Simulation summary

AgAl (space group #227), (001) surface plane, 6.0 Å thick film by r2SCAN+D4 → work function 4.34 eV
AuLa3Rh, (110) surface slab, film thickness ~12 Å, plane indexed on the ordered lattice by HSE12 → calculated band gap 0.00 eV
In2N4ScY (space group #119) by r2SCAN → mean electron effective mass 0.21 electron masses
In2CoNiSb2, (11-20) film, about 9 Å thick ({110} on the underlying cubic axes), with Ag for the outermost Co by r2SCAN (remark: doubtful) → work function 4.25 eV
inverse spinel magnesium indate (space group #74), Pb atom occupying an In lattice site (6-fold site), on 1 of 8 sublattice sites by r2SCAN → lattice constant a 6.295 Å, lattice constant b 6.405 Å, lattice constant c 8.904 Å, mean distance from the doped site to its 6 nearest neighbours 2.264 Å, change in volume per atom 2.285 %
AgAs4GeSn2 (space group #121) by AM05 → density of states within about 0.4 eV of the Fermi level 0.348 states/eV per atom
ordered PtS0.25Se1.75 (space group #156) by r2SCAN+D3(BJ)-ATM → density of states within about 0.4 eV of the Fermi level 0.144 states/eV per atom
sudovikovite (platinum(IV) selenide), Lu atom occupying a Pt lattice site, on 1 of 9 sublattice sites by r2SCAN (remark: doubtful: it includes the strain energy of another functional's geometry) → substitution energy -2.72 eV